First-principles data

crystal, system, theory, remark, "H_i migration barrier, [-101] direction [eV]", "H_i migration barrier, [1-21] direction [eV]"
H migration along the Ti-terminated Rh(111)/TiN(111) coincidence interface, "16:13 surface unit cells, twist angle 13.9°, in-plane strain in TiN of -0.4% and -0.4%", DFT (PBEsol), the same calculation in r2SCAN missed its lab check; an idealized interface, 0.60, 0.60